Q: What does transition-state theory on HSE06-D3(BJ)//r2SCAN+rVV10 give for (2,4-dimethylpentadienyl)(ethylcyclopentadienyl)ruthenium adsorbed on a full inhibitor layer of butanal (bound by butanal → C4H8O*; 0.9 per nm²) on amorphous Si$_3$N$_4$ with surface densities of 4.3 NH$_2$ and 4.3 NH per nm² (cell footprint 1.16 nm², gas pressure set to 10 Pa) (remark: not checked against measurements; crowded by its periodic images; one patch of a glass that a learned potential made; the slab has a lower form; with estimated vibrations)?
A: The log10(θ) at adsorption-desorption equilibrium for the intact molecule, 250 °C, reactions ignored is -4.6.

Q: What does transition-state theory on rev-vdW-DF2//r2SCAN+rVV10 give for (cyclopentadienyl)tris(dimethylamido)hafnium adsorbed on a full inhibitor layer of aniline (bound by aniline → C6H6N* + ½ H2; 2.0 per nm²) on clean (110) surface of tungsten (cell footprint 1.48 nm², gas pressure set to 10 Pa) (remark: not checked against measurements; its electronic state is in doubt; with estimated vibrations)?
A: The log10(θ) at adsorption-desorption equilibrium for the intact molecule, 250 °C, reactions ignored is -7.0.

Q: What does transition-state theory on r2SCAN+rVV10 give for tricarbonyl(2,3-dimethylbutadiene)ruthenium adsorbed on a full inhibitor layer of bis(dimethylamino)dimethylsilane (bound by SiMe2(NMe2)2 → SiC4H12N* + C2H6N*; 1.1 per nm²) on clean TiN (100) facet (cell footprint 1.78 nm², gas pressure set to 10 Pa) (remark: not checked against measurements; with estimated vibrations)?
A: The log10(θ) at adsorption-desorption equilibrium for the intact molecule, 250 °C, reactions ignored is -5.9.

Q: What does transition-state theory on rev-vdW-DF2//r2SCAN+rVV10 give for MoO2Cl2 adsorbed on a full inhibitor layer of acetic acid (bound by AcOH + OH* → C2H3O2* + H2O; 0.7 per nm²) on methylated amorphous SiO2 (a model of SiOCH), with 2.8 Si-CH3 and 1.4 OH per nm² (1.45 nm² cell, gas at 10 Pa) (remark: not checked against measurements; one patch of a glass that a learned potential made; the slab may have a lower form; with estimated vibrations)?
A: The log10(θ) at adsorption-desorption equilibrium for the intact molecule, 400 °C, reactions ignored is -10.1.

Task: estimate the transition-state theory on r2SCAN+rVV10 result for isopropoxodimethylaluminium adsorbed on a full inhibitor layer of (dimethylamino)trimethylsilane (bound by SiMe3(NMe2) + H* → SiC3H9* + C2H7N; 2.7 per nm²) on amorphous Al$_2$O$_3$ with 7.2 OH/nm² (cell footprint 1.11 nm², gas pressure set to 10 Pa) (remark: not checked against measurements; one patch of a glass that a learned potential made; the slab has a lower form; with estimated vibrations).
Answer: log10(θ) at adsorption-desorption equilibrium for the intact molecule, 250 °C, reactions ignored -6.7

Q: What does transition-state theory on ωB97M-V//r2SCAN+rVV10 give for MoO2Cl2 adsorbed on a full inhibitor layer of butylphosphonic acid (bound by BuPO3H2 + OH* → PC4H10O3* + H2O; 3.4 per nm²) on amorphous TiO$_2$ with 4.1 OH/nm² (cell footprint 1.46 nm², gas pressure set to 10 Pa) (remark: not checked against measurements; one patch of a glass that a learned potential made; with estimated vibrations)?
A: The log10(θ) at adsorption-desorption equilibrium for the intact molecule, 400 °C, reactions ignored is -8.3.

Task: estimate the transition-state theory on rev-vdW-DF2//r2SCAN+rVV10 result for bis(ethylcyclopentadienyl)ruthenium adsorbed on bare Ru(0001) (1.01 nm² cell, gas at 10 Pa) (remark: this method missed its lab check on desorption; crowded by its periodic images; the adsorbed molecule has a nearly broken bond).
Answer: log10(θ) at adsorption-desorption equilibrium for the intact molecule, 250 °C, reactions ignored 0.0

Task: estimate the transition-state theory on rev-vdW-DF2//r2SCAN+rVV10 result for tetrakis(dimethylamido)hafnium adsorbed on a full inhibitor layer of diethyl sulfide (bound by Et2S → C4H9S* + ½ H2; 2.7 per nm²) on clean (111) surface of copper (cell footprint 1.48 nm², gas pressure set to 10 Pa) (remark: not checked against measurements; with estimated vibrations).
Answer: log10(θ) at adsorption-desorption equilibrium for the intact molecule, 250 °C, reactions ignored -9.9